Simulation summary

formula, system, method, remark, result
amorphous SiO2 with 4.1 OH per nm², "reaction O-H* + WF6 → O-WF5* + HF (first ligand exchange), 1.45 nm² cell", RPBE//r2SCAN+rVV10, r2SCAN+rVV10 missed its lab check on barriers; one patch of a glass that a learned potential made, "energy barrier relative to the adsorbed reactants 0.68 eV; TS energy relative to isolated reactants 0.90 eV; reverse activation barrier Ea,r with respect to the adsorbed products 0.64 eV; overall barrier Eb (biggest climb from any state to a downstream state, up to and including desorption) 1.08 eV"
hydrogen-covered silicon (001)-2×1 surface containing nonrebonded SB steps, "reaction Si2H6(g) + H* → SiH3* + SiH4(g) (exchange with a surface group; the molecule's Si atom gives one of its own H atoms to the leaving group, and takes the surface's) at a surface Si atom at a step's edge, 4.73 nm² supercell", RPBE//r2SCAN+rVV10, not checked against measurements, "activation barrier relative to the adsorbed state 1.77 eV; ETS relative to separated reactants 1.97 eV; Eb,rev referenced to the adsorbed products 1.63 eV; max(Ej − Ei) over all states i and later states j of the reaction path, including the desorbed state 1.97 eV"